DFT results

Nb5Se4 (I4/m), dilute Sr solute
functional: DFT-r2SCAN
remark: it replaces Se; with a chemical potential of -1.76 eV for the replaced atom
heat of solution with respect to the pure elemental solute: 0.48 eV

AgCd2AlTe4 (I-42m), Si_Al center
functional: r2SCAN+rVV10 with HSE06 band edges
number of unpaired electrons in the +1 charge state: 0.00
number of unpaired electrons in the 0 charge state: 1
number of unpaired electrons in the -1 charge state: 0.00